Simulation summary

* tetragonal dititanium nitride (space group P42/mnm), Rh at the Ti position, element-rich limits at μi = μi(pure element) or where a vacancy formation energy reaches zero, other compounds neglected: PBEsol on r2SCAN geometries (remark: not checked against measurements) dissolution energy of Rh from bulk Rh (Ti-rich) 2.08 eV, dissolution energy of Rh from bulk Rh (N-rich) -0.13 eV